{"formula": "CuRh₂RuTi₈", "sg": "#139", "xc": "r2SCAN", "density [g/cm³]": 6.873, "mean distance to the nearest neighbour [Å]": 2.665, "lattice constant a [Å]": 4.297, "lattice constant c [Å]": 19.71, "mean distance from the Ti site to its 14 nearest neighbours [Å]": 2.890}
{"formula": "AlCuPtRh", "sg": "#131", "xc": "PBEsol", "density [g/cm³]": 12.25, "mean distance to the nearest neighbour [Å]": 2.577, "lattice constant a [Å]": 4.202, "lattice constant c [Å]": 5.967, "mean distance from the Rh site to its 12 nearest neighbours [Å]": 2.708}
{"formula": "La₂Se₃", "sg": "#15", "xc": "r2SCAN", "density [g/cm³]": 4.901, "mean distance to the nearest neighbour [Å]": 2.976, "lattice constant a [Å]": 7.781, "lattice constant b [Å]": 12.68, "lattice constant c [Å]": 7.498, "β of the conventional cell [°]": 109.5, "experimental value": "La2Se3 (cubic, I-43d): density = 6.15 g/cm³ (theoretical density)"}
{"formula": "Ga4Al3P7", "sg": "R3m", "xc": "r2SCAN", "density [g/cm³]": 3.355, "mean distance to the nearest neighbour [Å]": 2.364, "lattice constant a [Å]": 3.864, "lattice constant c [Å]": 66.23, "mean distance from the P site to its 4 nearest neighbours [Å]": 2.366}
{"formula": "FeMnNi₈Pt₂", "sg": "#12", "xc": "r2SCAN", "density [g/cm³]": 11.38, "mean distance to the nearest neighbour [Å]": 2.495, "lattice constant a [Å]": 7.272, "lattice constant b [Å]": 7.297, "lattice constant c [Å]": 5.639, "β of the conventional cell [°]": 108.8}
{"formula": "CaCdCu4O6", "sg": "Pmm2", "xc": "PBEsol", "density [g/cm³]": 5.847, "lattice constant a [Å]": 4.014, "lattice constant b [Å]": 9.941, "lattice constant c [Å]": 3.578, "mean distance from the Ca site to its 6 nearest neighbours [Å]": 2.380}
{"formula": "Ga₂PSb", "sg": "#160", "xc": "r2SCAN", "density [g/cm³]": 4.968, "mean distance to the nearest neighbour [Å]": 2.453, "lattice constant a [Å]": 4.101, "lattice constant c [Å]": 40.22, "mean distance from the Ga site to its 4 nearest neighbours [Å]": 2.515}
{"formula": "HfZr3Br8", "sg": "R3m", "xc": "HSE06+D3", "density [g/cm³]": 6.058, "mean distance to the nearest neighbour [Å]": 2.707, "lattice constant a [Å]": 7.004, "lattice constant c [Å]": 21.12, "mean distance from the Br site to its 3 nearest neighbours [Å]": 2.717}
{"formula": "Bi₂KNaSn₂", "sg": "#99", "xc": "r2SCAN", "density [g/cm³]": 5.279, "mean distance to the nearest neighbour [Å]": 3.263, "lattice constant a [Å]": 5.563, "lattice constant c [Å]": 7.292, "mean distance from the Sn site to its 4 nearest neighbours [Å]": 3.145}
{"formula": "S₆SeTeZn₈", "sg": "#160", "xc": "r2SCAN", "density [g/cm³]": 4.557, "mean distance to the nearest neighbour [Å]": 2.361, "lattice constant a [Å]": 3.901, "lattice constant c [Å]": 76.49, "mean distance from the Zn site to its 4 nearest neighbours [Å]": 2.392}
{"formula": "Br₂CsI₄In₂Y", "sg": "#1", "xc": "PBEsol", "density [g/cm³]": 4.194, "mean distance to the nearest neighbour [Å]": 3.038, "lattice constant a [Å]": 8.261, "lattice constant b [Å]": 8.300, "lattice constant c [Å]": 8.653, "mean distance from Br to its nearest neighbour [Å]": 2.775}
{"formula": "As₄B₄GaSb", "sg": "#44", "xc": "r2SCAN", "density [g/cm³]": 5.477, "mean distance to the nearest neighbour [Å]": 2.157, "lattice constant a [Å]": 3.553, "lattice constant b [Å]": 3.558, "lattice constant c [Å]": 25.64, "mean distance from the As site to its first shell of neighbours [Å]": 2.123}